Calculated properties

N2H4 adsorbed on Ir(111) precovered with 1.9 acac per nm², 1.61 nm² cell, acac: acetylacetonate; rev-vdW-DF2; smallest bond length between N of the adsorbate and Ir of the surface: 2.14 Å; maximum N-H bond length within the adsorbate: 1.04 Å; adsorbate N–N bond length: 1.45 Å